Calculated properties

acid hydrolysis of the Si–N bond in the silicon nitride cluster model SiF3-N(SiH3)2 by H3O⁺ in aqueous solution, 2 further explicit waters, etchant at 1 mol/L, associative path; DLPNO-CCSD(T)/CBS//B3LYP-D4 plus ωB97M-V/SMD solvation (remark: this method missed its lab check; the change with temperature is unreliable; ωB97M-V's Si-N barriers are far below those from measured etch rates); per-bond log10 TST rate (rate in s⁻¹) for 1 M etchant at T = 80 °C -1.1; per-bond log10 TST rate (rate in s⁻¹) for 1 M etchant at T = 160 °C -0.4
the reaction RuH(PF3)4* → RuH(PF3)3* + PF3* on Al/Ru-terminated RuAl(110); optB88-vdW//rev-vdW-DF2 (remark: this method puts whole depositions too far uphill); reaction energy at infinite separation of the adsorbed species -1.01 eV
hexagonal La2O3 (P-3m1, no. 164), nickel-for-lanthanum substitution, net spin 6 μB at charge +3 and 5 μB at charge +2; HISS (remark: the same atoms are lower as another defect; the spin is unsure; such values missed their lab check); structural relaxation energy of the q = +3 state from the atomic positions of the q = +2 state 1.11 eV; S (q = +3, from the q = +2 geometry) 40; effective vibrational quantum ħΩ at charge +3 along the generalized coordinate Q between charge states +3 and +2 23 meV; structural relaxation energy of the q = +2 state from the atomic positions of the q = +3 state 1.22 eV; S (q = +2, from the q = +3 geometry) 41; effective vibrational quantum ħΩ at charge +2 along the generalized coordinate Q between charge states +3 and +2 25 meV
α-quartz SiO2(10-10) with 7.6 vicinal silanols per nm², etch step (*O)3SiF + HF(g) + HF(g) → (*O)2SiF2 + *OH + HF(g) (HF breaking the Si-O back bond, with a second HF as the proton's relay), 1.31 nm² cell; r2SCAN+rVV10 (remark: the reference surface relaxed to a lower form); bond length d_Si–F in the product for the bond formed in the reaction 1.56 Å; bond length d_O–H in the product for the bond formed in the reaction 0.97 Å
diffusion of the pair of substitutional Ni and a vacancy on Cu sites along the (211) twin boundary in θ-CuAl2; RPBE (remark: not checked against measurements); defect segregation energy, E_seg, from the CuAl2 bulk to the boundary (negative for attraction) -0.45 eV
monoclinic ZrO2 (P21/c), La on Zr's site next to N on O's site, charge +1, spin 1/2, on the O site with 3 Zr at a mean 2.09 Å, about C1 symmetry, nucleus: Zr with 7 O at 2.04 to 2.31 Å, 3.15 Å from the atom with the most spin; DFT-HSE06 (remark: the isotropic part lacks core polarization); ⁹¹Zr anisotropic hyperfine coupling constant b (A∥ = a + 2b) -2.76 MHz
SiH2Cl2 on Si-terminated TaSi2(10-12) with a preadsorbed N(CH3)2 density of 3.9 × 10¹⁴ cm⁻², 1.53 nm² cell; rev-vdW-DF2 (remark: this method missed its lab check on clean surfaces; an adsorbed state may be short-lived; it may split as it lands; it binds differently on the clean surface); coverage-induced change in adsorption energy from the clean surface (positive if weaker) 0.52 eV
missing O atom with N added, near the boundary of amorphous SiO2 on amorphous InGaZnO4 (model 2), 6.6 Å into the amorphous InGaZnO4 from interface 1; DFT-HSE06 (remark: one site in one model; the passivant doesn't stay bonded at the defect); total spin magnetization in charge state +5 0.00 μ_B; shortest bond length of the N atom, to O, charge state +5 1.216 Å; q_IAO(N), charge state +5 0.34 e
W at the Σ7 (321)[-111] symmetric tilt grain boundary in fcc Rh, substituting for Rh, 3.7 solute atoms per nm²; r2SCAN + Landauer transport (remark: this method missed its lab check on pure metals' clean boundaries; the solute hardly binds there; the solute's site lies off the boundary plane; may not be converged); excess specific resistance relative to the clean boundary 0.172 fΩ m²; Sharvin-corrected specific resistance 0.676 fΩ m²; mean reflection coefficient for electrons 61.0 %; area-normalised Landauer conductance, G/A 0.9025 ×10¹⁵ S/m²
Nb2N (P-31m, no. 162), magnesium interstitial; DFT-r2SCAN; Mg Bader charge 1.40 e; Mg magnetic moment 0 μ_B; V_rel 19.2 Å³; nearest Mg–Nb separation 2.37 Å
the reaction SiH2Cl2* → SiHCl2* + H* on Si-terminated NbSi2(10-12) precovered with 6.5 Br per nm², 1.53 nm² cell; harmonic transition-state theory on rev-vdW-DF2 (remark: this method missed its lab check on clean surfaces' barriers; the surface itself rearranges; an adsorbed state may be short-lived; the layer rearranges into a higher form than its reference, and a lower one may exist); lg(k_fwd/s⁻¹) at 200 °C 0.7; lg(k_fwd/s⁻¹) at 300 °C 2.5; lg(k_fwd/s⁻¹) at 400 °C 3.8
wurtzite CdS (P63mc) with an Al-for-Cd substitution level of 2.78%, 5.5×10²⁰ per cm³, periodic array of neutral dopants, at the undoped r2SCAN+rVV10 lattice, no spin-orbit coupling; DFT-r2SCAN (remark: not checked against measurements); no. of mobile electrons per dopant atom 1
CoSi2, type-B ledge (close-packed, with a triangular microfacet as its riser) on the (111)-oriented surface, fluorite structure, unreconstructed, one layer high; DFT-PBEsol (remark: not checked against measurements; not resolved from the numerical error); step-step interaction coefficient A (energy per unit length A/w², terrace width w) 375 meV Å
amorphous InGaZnO4 with 6.9 OH per nm², band of the antisymmetric Zn-O stretch of O bonded to Hf and two Zn (one mode per cell) at the reacting site before the step O-HfCl3* + H2O → O-HfCl2(OH)* + HCl (earlier: HfCl4 binds at O-H and loses Cl as HCl), 1.2 nm² cell; DFT-PBEsol (remark: such values missed their lab check in r2SCAN+rVV10; one small patch, and a learned potential made the glass; other bonds also changed, which the equation doesn't show); ω_harm 464 1/cm
wurtzite AlN, lithium-for-aluminum substitution paired with an yttrium-for-aluminum substitution, charge -2, atom: N with 2 Al at 1.78 Å, 1 Li at 2.03 Å and 1 Y at 2.08 Å, 2.0 Å from the defect; DFT-r2SCAN; ground-state Bader charge of N -2.19 e; shift in the QTAIM atomic charge of N from its value in the defect-free crystal 0.21 e
H-terminated Si(100)-(2×1) (one H per dimer atom), band of the Si-H stretch of SiH bonded to three Si (4 modes per cell) at the reacting site before the step Si-H* + Hf(OMe)4 → Si-Hf(OMe)3* + MeOH, 1.2 nm² cell; DFT-PBEsol (remark: not checked against measurements; rough, from few k-points); total in-plane IR intensity per cell (both components added) 75 km/mol